Simulation summary

At the PBEsol on rescaled r2SCAN geometries level, Ar bound to the Si vacancy in Ti₅Si₃ in P6₃/mcm (remark: not checked against measurements) shows a base-10 logarithm of the number of vacancies per host atom needed to bind half of the argon atoms at 100 °C of -12.6, a base-10 logarithm of the number of vacancies per host atom needed to bind half of the argon atoms at 400 °C of -7.6 and a base-10 logarithm of the number of vacancies per host atom needed to bind half of the argon atoms at 800 °C of -5.4.